formula	experiment	functional	remark	result
orthorhombic Ca2SnO4(101) grown on cubic Si(110), coincidence cell 2	-	r2SCAN+rVV10	-	ideal work of separation 1.67 J/m^2; shortest distance across the interface 1.64 angstrom; interface dipole potential step ΔV -1.93 eV
zinc-blende BeTe(110) grown on cubic CdS(110)	-	r2SCAN+rVV10	-	ideal work of separation 1.30 J/m^2; shortest distance across the interface 2.08 angstrom; interface dipole potential step ΔV 0.135 eV
bcc V(110) grown on ferroelectric orthorhombic ZrO2(110)	-	r2SCAN+rVV10	this method failed a lab check: work of separation	ideal work of separation 2.77 J/m^2
tetragonal Sn(100) grown on cubic MgAg(110), coincidence cell 2	-	r2SCAN+rVV10	-	ideal work of separation 1.39 J/m^2; shortest distance across the interface 2.94 angstrom; contact potential difference Φ(Sn) − Φ(MgAg) -0.137 eV
α-Ta(110) grown on rhombohedral As(0001)	-	r2SCAN+rVV10	-	ideal work of separation 2.09 J/m^2; shortest distance across the interface 2.51 angstrom; contact potential difference Φ(Ta) − Φ(As) 0.534 eV
hexagonal Ru(0001) grown on phase III KNO3(11-20)	-	r2SCAN+rVV10	this method failed a lab check: work of separation	ideal work of separation 0.631 J/m^2
hexagonal Mg(0001) grown on cubic Mo3Ga(100)	-	r2SCAN+rVV10	-	ideal work of separation 2.43 J/m^2; shortest distance across the interface 2.63 angstrom; contact potential difference Φ(Mg) − Φ(Mo3Ga) -0.349 eV
cubic AlSb(110) grown on zircon-type HfSiO4(100)	-	r2SCAN+rVV10	-	ideal work of separation 1.06 J/m^2; shortest distance across the interface 1.84 angstrom; interface dipole potential step ΔV 0.618 eV
α-Ga(001) grown on rutile IrO2(110)	-	r2SCAN+rVV10	-	ideal work of separation 2.58 J/m^2; shortest distance across the interface 2.02 angstrom; contact potential difference Φ(Ga) − Φ(IrO2) -1.83 eV
hexagonal GaS(0001) grown on hexagonal ZnO(0001)A, coincidence cell 2	-	r2SCAN+rVV10	-	ideal work of separation 1.08 J/m^2; shortest distance across the interface 1.99 angstrom; interface dipole potential step ΔV 0.252 eV
Fm-3m Ni(100) on I4/mmm Sr2TiO4(001)	-	r2SCAN+rVV10	this method failed a lab check: work of separation	ideal work of separation 1.23 J/m^2
P63mc MoN(10-10) on F-43m BeS(110)	-	r2SCAN+rVV10	this method failed a lab check: work of separation	ideal work of separation 0.931 J/m^2
baddeleyite-structured ZrO2(001)/Ag(001) interface	Ag on ZrO2: work of adhesion = 0.43 J/m² (liquid metal)	r2SCAN+rVV10	this method failed a lab check: a work of adhesion's change between two substrates	ideal work of separation 0.780 J/m^2; adhesion energy W_ad (capped at twice the metal's surface energy) 0.784 J/m^2; θ_c 113 °
orthorhombic BaGeO3(001) grown on orthorhombic AlTaO4(001)	-	r2SCAN+rVV10	-	ideal work of separation 1.28 J/m^2; shortest distance across the interface 2.16 angstrom; interface dipole potential step ΔV -3.02 eV
PbFCl-type CaHBr(001) grown on cubic Ge(100), coincidence cell 3	-	r2SCAN+rVV10	-	ideal work of separation 0.314 J/m^2; shortest distance across the interface 2.84 angstrom; interface dipole potential step ΔV -0.0710 eV
fcc Au(111) grown on cubic BaF2(111)	-	r2SCAN+rVV10	this method failed a lab check: work of separation	ideal work of separation 0.452 J/m^2
cubic BaF2(110) grown on tetragonal CuGaS2(110)	-	r2SCAN+rVV10	-	ideal work of separation 0.474 J/m^2; shortest distance across the interface 1.82 angstrom; interface dipole potential step ΔV -1.85 eV
rhombohedral Cs2O(10-14) grown on rhombohedral InGaZnO4(11-20)	-	r2SCAN+rVV10	-	ideal work of separation 1.31 J/m^2; shortest distance across the interface 1.88 angstrom; interface dipole potential step ΔV -3.44 eV
cubic PtP2(110) grown on hexagonal MoSe2(0001), coincidence cell 2	-	r2SCAN+rVV10	-	ideal work of separation 0.356 J/m^2; shortest distance across the interface 2.57 angstrom; interface dipole potential step ΔV 0.457 eV
orthorhombic Bi2GeO5(100) grown on cubic SrTiO3(100)	-	r2SCAN+rVV10	-	ideal work of separation 1.72 J/m^2; shortest distance across the interface 1.96 angstrom; interface dipole potential step ΔV 0.536 eV
anti-bixbyite Mg3P2(110) grown on cubic InAs(110)	-	r2SCAN+rVV10	-	ideal work of separation 1.43 J/m^2; shortest distance across the interface 2.55 angstrom; interface dipole potential step ΔV -0.562 eV
orthorhombic ZnGeN2(010) grown on orthorhombic MgSiN2(010), coincidence cell 2	-	r2SCAN+rVV10	-	ideal work of separation 4.61 J/m^2; shortest distance across the interface 1.75 angstrom; interface dipole potential step ΔV 0.962 eV
trigonal Sc2C(0001) grown on α-W(111)	-	r2SCAN+rVV10	-	ideal work of separation 3.02 J/m^2; shortest distance across the interface 2.04 angstrom; contact potential difference Φ(Sc2C) − Φ(W) -0.116 eV
Fm-3m Fe3Al(100) on I41/amd YSi2(001)	-	r2SCAN+rVV10	-	ideal work of separation 4.59 J/m^2; shortest distance across the interface 2.35 angstrom; contact potential difference Φ(Fe3Al) − Φ(YSi2) -0.290 eV